Simulation summary

TASK run on Ge substituting for the Ga of a Ga dangling bond with three N back-bonds near the interface of SiO2 on the polar faces of Al0.25Ga0.75N, Al0.25Ga0.75N side of interface 1 with SiO2 (Al0.25Ga0.75N(0001), metal polarity), distance 0.5 Å (remark: one site in one model; a metastable level in HSE06; includes a wider rearrangement of the stack; the carrier is trapped on other atoms nearby; the same calculation in HSE06 missed its lab check) finished: 0/-1 CTL relative to the Al0.25Ga0.75N VBM = 3.46 eV
HISS run on Al-vacancy defect near the interface between Al2O3 and Al0.25Ga0.75N(0001), 6.0 Å deep in Al0.25Ga0.75N from interface 1, the Ga-polar (0001) face of Al0.25Ga0.75N in contact with Al2O3, 4-fold N coordinated (remark: one site in one model; the defect moves or rebonds away from this site; the same calculation in HSE06 missed its lab check) finished: +4/+3 CTL relative to the Al0.25Ga0.75N VBM = 0.61 eV, +3/0 CTL relative to the Al0.25Ga0.75N VBM = 1.37 eV
HISS run on a Ga dangling bond (backed by three N) with Ge in place of the Ga near the interface of Si3N4 on the polar faces of Al0.25Ga0.75N, 0.6 Å into the Al0.25Ga0.75N from interface 1, the metal face, (0001), of Al0.25Ga0.75N against Si3N4 (remark: one site in one model; the same calculation in HSE06 missed its lab check) finished: +2/+1 CTL relative to the Al0.25Ga0.75N VBM = 1.85 eV, +1/0 CTL relative to the Al0.25Ga0.75N VBM = 2.19 eV